Task: estimate the r2SCAN result for Ni dopant on the Si lattice site at the positive (interstitial) Frank partial in cubic Si (silicon) (Fd-3m) (Burgers vector 1/3⟨111⟩, line along ⟨110⟩, fault plane (111), core structure: 5/7 ring, with every atom fourfold, one defect per 15.4 Å of line) (remark: this method missed its lab check).
Answer: defect–dislocation binding energy at midgap EF, q = 0 at the core and q = -1 in the bulk, positive for attraction 1.72 eV, binding energy to the dislocation in charge state 0 (positive = attractive) 1.69 eV and binding energy to the dislocation in charge state -1 (positive = attractive) 1.71 eV

Q: What does r2SCAN give for Cr substituting for Ga at the Ga core of a 90° Shockley partial in cubic GaAs (gallium arsenide) (F-43m) (Burgers vector 1/6⟨112⟩, line along ⟨110⟩, glide plane (111), core structure: glide set, with the double-period reconstruction, one defect per 16.0 Å of line) (remark: this method missed its lab check in Si; includes the potential of a charged line, which depends on the cell)?
A: The defect–dislocation binding energy at midgap EF, q = +1 at the core and q = -1 in the bulk, positive for attraction is 0.69 eV, the binding energy to the dislocation in charge state +1 (positive = attractive) is 0.82 eV and the binding energy to the dislocation in charge state -1 (positive = attractive) is 0.47 eV.

Task: estimate the RPBE on PBEsol geometries result for osmium on the ruthenium site at the prism-plane a-type edge dislocation in hexagonal Ru (ruthenium) (P6₃/mmc) (Burgers vector b = 1/3⟨11-20⟩, dislocation line ∥ [0001], glide plane (1-100), defect spacing along the line 8.5 Å) (remark: the same calculation in r2SCAN missed its lab check in other metals).
Answer: binding energy to the dislocation (positive = attractive) 0.02 eV

Q: What does HSE06 on r2SCAN geometries give for O_C at a 30° C-core Shockley partial on the (0001) basal plane of hexagonal SiC (silicon carbide) (P6₃mc) (4H polytype, Burgers vector 1/3⟨1-100⟩, line along ⟨11-20⟩, glide plane (0001), core structure: glide set, with its core atoms paired along the line, one defect per 12.3 Å of line) (remark: the same calculation in r2SCAN missed its lab check in Si)?
A: The defect–dislocation binding energy at midgap EF, q = 0 at the core and q = +2 in the bulk, positive for attraction is 3.39 eV, the binding energy to the dislocation in charge state +1 (positive = attractive) is 3.70 eV and the binding energy to the dislocation in charge state 0 (positive = attractive) is 4.69 eV.

Q: What does RPBE give for interstitial hydrogen atom at the 1/2⟨110⟩ edge dislocation in cubic Ni (nickel) (Fm-3m) (b = 1/2⟨110⟩, line direction ⟨112⟩, slip plane (111), defect spacing of 8.7 Å along the line) (remark: the same calculation in r2SCAN missed its lab check; may be wrong, to judge by measurements)?
A: The binding energy to the dislocation (positive = attractive) is 0.13 eV.

Q: What does HSE06 on r2SCAN geometries give for Ge-site Bi impurity at the 30-degree Shockley partial dislocation in cubic Ge (germanium) (Fd-3m) (Burgers vector 1/6⟨112⟩, line along ⟨110⟩, glide plane (111), core structure: glide set, with its core atoms paired along the line, one defect per 16.1 Å of line) (remark: the same calculation in r2SCAN missed its lab check in Si; an electronic state is unsure)?
A: The Eb to the dislocation (Eb > 0 attractive), EF − E_VBM = 0.11 eV is 0.26 eV and the Eb to the dislocation (Eb > 0 attractive), EF − E_VBM = 0.61 eV is 0.39 eV.

Q: What does RPBE on PBEsol geometries give for Pd_Cu at the 60° 1/2⟨110⟩ dislocation in cubic Cu (copper) (Fm-3m) (b = 1/2⟨110⟩, line direction ⟨110⟩, slip plane (111), defect spacing of 7.6 Å along the line) (remark: the same calculation in r2SCAN missed its lab check)?
A: The binding energy to the dislocation (positive = attractive) is 0.13 eV.

Q: What does r2SCAN on PBEsol geometries give for interstitial Rh at the 1/2⟨110⟩ 60° dislocation in Rh (Fm-3m) (Burgers vector 1/2⟨110⟩, line along ⟨110⟩, glide plane (111), one defect per 8.0 Å of line) (remark: this method missed its lab check in other metals; may not be converged with the cell's size)?
A: The binding energy to the dislocation (positive = attractive) is 4.31 eV.

Q: What does r2SCAN give for In_Ga at an a-type edge threading dislocation in hexagonal GaN (gallium nitride) (P6₃mc) (Burgers vector 1/3⟨11-20⟩, line along [0001], glide plane (1-100), core structure: 5/7 ring, one defect per 10.4 Å of line) (remark: this method missed its lab check in Si)?
A: The binding energy to the dislocation in charge state 0 (positive = attractive) is 0.97 eV.

Task: estimate the PBEsol result for Zr_Mo at a ⟨100⟩-type edge dislocation in cubic Mo (molybdenum) (Im-3m) (⟨100⟩(011) slip system, dislocation line along ⟨011⟩, one defect every 8.9 Å along the dislocation) (remark: the same calculation in r2SCAN missed its lab check in other metals).
Answer: binding energy to the dislocation (positive = attractive) 1.19 eV

Task: estimate the PBEsol result for W-site Co impurity at the mixed dislocation (b = 1/2⟨111⟩, character angle 71°) in cubic W (tungsten) (Im-3m) (b = 1/2⟨111⟩, line direction ⟨111⟩, slip plane (110), defect spacing of 8.2 Å along the line) (remark: the same calculation in r2SCAN missed its lab check).
Answer: binding energy to the dislocation (positive = attractive) 1.61 eV

Q: What does RPBE on PBEsol geometries give for substitutional Sc on the Ir site at the 1/2⟨110⟩ edge dislocation in cubic Ir (iridium) (Fm-3m) (b = 1/2⟨110⟩, line direction ⟨112⟩, slip plane (111), defect spacing of 9.4 Å along the line) (remark: the same calculation in r2SCAN missed its lab check in other metals)?
A: The binding energy to the dislocation (positive = attractive) is 0.94 eV.

Q: What does RPBE on PBEsol geometries give for substitutional W on the Ta site at the 1/2⟨111⟩ edge dislocation in cubic Ta (tantalum) (Im-3m) (b = 1/2⟨111⟩, line direction ⟨112⟩, slip plane (110), defect spacing of 8.0 Å along the line) (remark: the same calculation in r2SCAN missed its lab check)?
A: The binding energy to the dislocation (positive = attractive) is 0.08 eV.